compound, system, theory, remark, C_Q (e²qQ/h) of ⁶⁷Zn [MHz]
amorphous InGaZnO4, "Zn atom (bonded to 4 O; 2.52 Å from the defect) at an O vacancy holding one H (charge -1; as H on metal; the missing O was bonded to 3 In; nearest metals In at 1.9 Å, In at 2.0 Å, In at 2.2 Å, Zn at 3.0 Å and In at 3.1 Å)", HSE06 on r²SCAN geometries, "such values missed their lab check; a learned potential made the glass; it may ionize in a larger cell; metals trap two of the electrons, and in HSE06 such forms are almost never as stable as charge +1", -25.9